Simulation summary

We ran HSE06 on In2GeS (#122) and found that its theoretical energy gap is 0.69 eV. We ran HSE06 on V2O3F (#63) and found that its thermal-conductivity-weighted median phonon mean free path at 300 K from HSE06 BTE calculations is 49.3 nm, its Γ_4ph/Γ_total of heat-carrying modes (300 K, BTE, HSE06) is 4.0 % and its HSE06 gain in phonon thermal conductivity at 300 K on removing isotope scattering is 0.06 %. We ran r²SCAN+rVV10 on Y5Sb4S (I4/m) and found that its density is 5.74 g cm⁻³, its energy relative to competing phases is 23 meV per atom, its energy of cohesion is 5.16 eV/atom and its D(EF) is 0.21 per eV per atom. We ran r2SCAN on the (201) surface of TaNi4P2 (P42/mnm) (no spin) and found that its electron work function is 4.70 eV.